Crystal  Case  Theory  r(Co–N_amine) [Å]  Co–OH bond length [Å]  Shortest Co–O_w bond distance [Å]  Maximum Co–O(water) bond length [Å]
[Co(C2H8N2)(OH)(H2O)3]2+ cation in aqueous media  octahedral, singlet, ligand bound by 2 amine N; ligand, in any protonation state: ethylenediamine  B3LYP-D4/C-PCM with no outer waters  1.928  1.847  1.980  1.994